Simulation summary

formula & symmetry & system & method & zero-frequency IPA refractive index n(0) & zero-frequency birefringence at the independent-particle level & experiment \\
\hline
Bi12RuO20 & R3 & gap: HSE06, wavelength: 589, thickness: 500 & r²SCAN with independent particles and HSE06's gap, at long wavelengths & 2.36 & 0.023 & - \\
ordered RbMgSb$_{0.5}$As$_{0.5}$ & P4mm & gap: HSE06, wavelength: 589, thickness: 500 & r²SCAN with independent particles and HSE06's gap, at long wavelengths & 2.61 & 0.068 & - \\
Al15Ti8IrO40 & P1 & gap: HSE06, wavelength: 589, thickness: 500 & r²SCAN with independent particles and HSE06's gap, at long wavelengths & 1.97 & 0.125 & - \\
Mg5Cd3Hf4O16 & C2 & gap: HSE06, wavelength: 589, thickness: 500 & r²SCAN+rVV10 with independent particles and HSE06's gap, at long wavelengths & 1.89 & 0.008 & - \\
β-Mg$_2$SiO$_4$ & - & gap: HSE06, wavelength: 589, thickness: 500 & r²SCAN with independent particles and HSE06's gap, at long wavelengths & 1.66 & 0.009 & refractive index = 1.702 (beta, mean index of birefringent phase); Mg2SiO4 (forsterite, Pnma): size of the birefringence = 0.035 (at 589 nm) \\